DFT results

At the DFT-r2SCAN level, VSnSb (Fmmm) shows a nearest neighbours (V–V) of 2.79 Å, a nearest neighbours (V–Sb) of 2.85 Å and a nearest neighbours (Sn–Sn) of 2.90 Å.
According to DFT-r2SCAN, monoclinic F8Rb2Sn (No. 12) has an electron density of states mass of 38 m_e, an effective density of conduction states at 300 K of 6e+21 per cm³, a distance to the next conduction band of 2.78 eV, a hole mass of 13 m_e, a hole density of states mass of 16 m_e and an effective density of valence states at 300 K of 1.6e+21 per cm³.
Experiment gives Li8ZrO6 (R-3) a formation enthalpy of -3564.8 kJ/mol (298 K). At the DFT-r2SCAN level, Li8ZrO6 (R-3) shows a formation energy of -2.38 eV per atom.
According to DFT-HSE06, tetragonal Pd5SiZr (No. 123) has a calculated band gap of 0.00 eV.
At the r²SCAN+rVV10 level, tetragonal Ba2Bi3GePd4 (No. 115) shows an interband ε2 (3 eV) of 8.2 and an interband ε2 (5 eV) of 6.9.
According to r²SCAN+U, rhombohedral Co2CuFe3O24P6 (No. 146) has an electron effective mass of 11.00 electron masses.
At the DFT-r2SCAN level, ZrPdAl (P-62m) shows a resistivity times mean free path along worst axis of 160 ×10⁻¹⁶ Ω m².
According to DFT-r2SCAN, orthorhombic Al5InTi6 (No. 71) has a nearest neighbours (Al–Al) of 2.79 Å, a nearest neighbours (Ti–Al) of 2.79 Å and a nearest neighbours (In–Al) of 2.85 Å.
According to DFT-r2SCAN, hexagonal Mg3PdPt2Sc3 (No. 189) has a plasma frequency of 3.16 eV, a rms Fermi velocity of 2.74 ×10⁵ m/s, a resistivity times mean free path of 15.9 ×10⁻¹⁶ Ω m², a lowest plasma frequency of 2.52 eV, a highest plasma frequency of 4.15 eV and a resistivity times mean free path along best axis of 8.83 ×10⁻¹⁶ Ω m².
At the r²SCAN+rVV10 level, monoclinic O8P2W (No. 12) shows an electron effective mass of 1.30 electron masses.
At the DFT-HSE06 level, tetragonal ThCmO4 (No. 141) shows a calculated band gap of 1.33 eV.
According to r²SCAN+rVV10, Ca3AuSb (P21/m) has a resistivity times mean free path along worst axis of 82.3 ×10⁻¹⁶ Ω m² and a spin polarisation of current of 12 %.
According to r²SCAN+rVV10, monoclinic Bi3Te6Y (No. 11) has an electrons per atom (filled shells, Y 4d) of 1.9, an electrons per atom (filled shells, Bi 6s) of 2.0, a band centre from the valence band top (filled shells, Bi 6s) of -11.05 eV, an electrons per atom (filled shells, Bi 6p) of 2.6, an electrons per atom (filled shells, Te 5s) of 1.8 and a band centre from the valence band top (filled shells, Te 5s) of -10.91 eV.
At the DFT-r2SCAN level, Mg5Pd6P (Cmmm) shows a volume of 15.3 Å³ per atom.
At the DFT-HSE06 level, triclinic N2OTi2 (No. 1) shows a calculated band gap of 2.06 eV.
At the DFT-r2SCAN level, monoclinic Ba20O48PtRu11 (No. 6) shows an electron effective mass of 15.00 electron masses.